Simulation summary

Compound	Case	Functional	Combined contribution of all chlorine atoms to the net spin magnetisation [electrons]	Combined contribution of all oxygen atoms to the net spin magnetisation [electrons]	Combined contribution of all yttrium atoms to the net spin magnetisation [electrons]
cubic yttrium oxide	Cl incorporated on the O sublattice, spin-1 center in the -1 charge state, symmetry close to C1	r2SCAN on HSE06 geometries	0.01	0.69	1.30